PET-MAD-S 1.6 (machine-learned potential) gives intermetallic BaAgPb₆ in P4/mmm, no. 123 a C44 of 0.87 GPa, a polycrystalline Poisson's ratio ν (Hill average) of 0.450, a longitudinal sound velocity vl (polycrystalline) of 2.203 km s⁻¹, a transverse sound velocity vt of the polycrystalline aggregate of 0.667 km s⁻¹ and a θD from elastic constants of 69.85 K.
MACE-MPA-0+D3(BJ) (machine-learned potential) predicts that Ba₂Ca₂AsBiS in I4mm, no. 107 has a C44 of 7.53 GPa, a polycrystalline Poisson's ratio ν (Hill average) of 0.287, a longitudinal sound velocity vl (polycrystalline) of 3.539 km s⁻¹, a transverse sound velocity vt of the polycrystalline aggregate of 1.933 km s⁻¹ and a θD from elastic constants of 199.3 K.
PET-MAD-S 1.6 (machine-learned potential) predicts that Sr2PdH4 in I4/mmm has a C44 of 12.96 GPa, a polycrystalline Poisson's ratio ν (Hill average) of 0.263, a longitudinal sound velocity vl (polycrystalline) of 3.809 km s⁻¹, a transverse sound velocity vt of the polycrystalline aggregate of 2.161 km s⁻¹ and a θD from elastic constants of 291.2 K.
MACE-MPA-0 (machine-learned potential) gives MgSc2GeO6 in R3 a C44 of 84.06 GPa, a polycrystalline Poisson's ratio ν (Hill average) of 0.266, a longitudinal sound velocity vl (polycrystalline) of 7.905 km s⁻¹, a transverse sound velocity vt of the polycrystalline aggregate of 4.462 km s⁻¹ and a θD from elastic constants of 665.5 K.